Computed values

low-density amorphous InGaZnO4 (4.75 g/cm³), O atom (bonded to 2 In and 2 Zn; 3.17 Å from the defect) at an O vacancy holding one H (charge +1; as H on metal; the missing O was bonded to 1 In, 1 Ga and 1 Zn; nearest metals In at 2.0 Å, Zn at 2.0 Å, Ga at 3.4 Å, In at 3.6 Å and Zn at 4.1 Å) by r2SCAN meta-GGA (remark: such values missed their lab check; a learned potential made the glass) -> nuclear quadrupole coupling constant C_Q of ¹⁷O 1.47 MHz, asymmetry parameter η of the electric field gradient tensor 0.81